{"compound": "displacement of H2O from [Bi(C3H4N2)(H2O)7]³⁺ by C3H4N2 to form [Bi(C3H4N2)2(H2O)6]³⁺ in aqueous solution", "system": "ligand, in any protonation state: imidazole", "method": "r²SCAN-D4/SMD//B3LYP-D4 with 12 explicit outer waters", "remark": "the same calculation in ωB97M-V/SMD missed its lab check; the method's mean absolute error on like measurements is 2.9 log units", "log K for binding at 25 °C": 1.6}
{"compound": "formation of [Ce(C6H4NO2)(H2O)7]²⁺ from [Ce(H2O)8]³⁺ and C6H4NO2⁻ in aqueous solution with release of H2O", "system": "ligand, in any protonation state: picolinate", "method": "ωB97M-V/SMD//B3LYP-D4 with no outer waters", "remark": "this method missed its lab check; the method's mean absolute error on like measurements is 9.3 log units", "log K for binding at 25 °C": 8.4, "ΔrG° at 25 °C [kJ mol⁻¹]": -48.2}
{"compound": "the aqueous equilibrium [Au(C2H3N3)(H2O)]⁺ + C2H3N3 ⇌ [Au(C2H3N3)2]⁺ + H2O", "system": "ligand, in any protonation state: 1,2,4-triazole", "method": "ωB97M-V/SMD//B3LYP-D4 with 12 explicit outer waters plus a DLPNO-CCSD(T) correction found without them", "remark": "the same calculation in ωB97M-V/SMD missed its lab check; the method's mean absolute error on like measurements is 2.3 log units", "log K for binding at 25 °C": 8.2}
{"compound": "the aqueous equilibrium [Rh(H2O)6]³⁺ + C6H5N3 ⇌ [Rh(C6H5N3)(H2O)5]³⁺ + H2O", "system": "ligand, in any protonation state: benzotriazole", "method": "PBE0-D3(BJ)/SMD//B3LYP-D4 with no outer waters", "remark": "the same calculation in ωB97M-V/SMD missed its lab check; the method's mean absolute error on like measurements is 10.0 log units", "log K for binding at 25 °C": 8.6}
{"compound": "the aqueous equilibrium [Rh(NH3)2(H2O)4]³⁺ + NH3 ⇌ [Rh(NH3)3(H2O)3]³⁺ + H2O", "method": "r²SCAN-D4/SMD//B3LYP-D4 with 12 explicit outer waters", "remark": "the same calculation in ωB97M-V/SMD missed its lab check; the method's mean absolute error on like measurements is 2.9 log units", "log K for binding at 25 °C": 7.7}
{"compound": "aqueous complex formation ([Co(H2O)6]^2+ + C6H15NO3 = [Co(C6H15NO3)(H2O)2]^2+ + 4 H2O)", "system": "ligand, in any protonation state: triethanolamine", "method": "PBE0-D3(BJ)/SMD//B3LYP-D4 with no outer waters", "remark": "the same calculation in ωB97M-V/SMD missed its lab check; the method's mean absolute error on like measurements is 10.0 log units", "log K for binding at 25 °C": 9.8}
{"compound": "aqueous complex formation ([Hg(C3H4N2)(H2O)5]^2+ + C3H4N2 = [Hg(C3H4N2)2(H2O)2]^2+ + 3 H2O)", "system": "ligand, in any protonation state: imidazole", "method": "PBE0-D3(BJ)/SMD//B3LYP-D4 with no outer waters", "remark": "the same calculation in ωB97M-V/SMD missed its lab check; the method's mean absolute error on like measurements is 10.0 log units", "log K for binding at 25 °C": 13.4}
{"compound": "aqueous [In(C6H4O2)2(H2O)2]⁻ + C6H4O2²⁻ ⇌ [In(C6H4O2)3]³⁻ + 2 H2O", "system": "ligand, in any protonation state: catecholate", "method": "LC-ωPBE-D3(BJ)/SMD//B3LYP-D4 with no outer waters", "remark": "the same calculation in ωB97M-V/SMD missed its lab check; the method's mean absolute error on like measurements is 10.4 log units", "log K for binding at 25 °C": 20.4}
{"compound": "the aqueous equilibrium [Sn(H2O)5]²⁺ + C2H8N2 ⇌ [Sn(C2H9N2)(OH)(H2O)3]²⁺ + H2O", "system": "ligand, in any protonation state: ethylenediamine", "method": "ωB97M-V/C-PCM//B3LYP-D4 with no outer waters", "remark": "the same calculation in ωB97M-V/SMD missed its lab check", "log K for binding at 25 °C": 16.2}
{"compound": "aqueous-phase reaction of [Hg(NO3)(H2O)5]⁺ with NO3⁻ giving [Hg(NO3)2(H2O)4] + H2O", "system": "ligand, in any protonation state: nitrate", "method": "r²SCAN-D4/SMD//B3LYP-D4 with 12 explicit outer waters", "remark": "the same calculation in ωB97M-V/SMD missed its lab check; the method's mean absolute error on like measurements is 2.9 log units", "log K for binding at 25 °C": -1.1}
{"compound": "[Pd(C2H3N3)(H2O)3]^2+ + C2H3N3 <=> [Pd(C2H3N3)2(H2O)2]^2+ + H2O (aqueous)", "system": "ligand, in any protonation state: 1,2,4-triazole", "method": "ωB97M-V/SMD//B3LYP-D4 with 12 explicit outer waters", "remark": "this method missed its lab check; the method's mean absolute error on like measurements is 2.5 log units", "log K for binding at 25 °C": 9.5, "ΔrG° at 25 °C [kJ mol⁻¹]": -54.1}
{"compound": "the aqueous equilibrium [Ti(H2O)6]³⁺ + C2H4O7P2⁴⁻ ⇌ [Ti(C2H5O7P2)(OH)(H2O)3]⁻ + 2 H2O", "system": "ligand, in any protonation state: 1-hydroxyethane-1,1-diphosphonate", "method": "r²SCAN-D4/SMD//B3LYP-D4 with 12 explicit outer waters", "remark": "the same calculation in ωB97M-V/SMD missed its lab check; the method's mean absolute error on like measurements is 2.9 log units", "log K for binding at 25 °C": 21.7}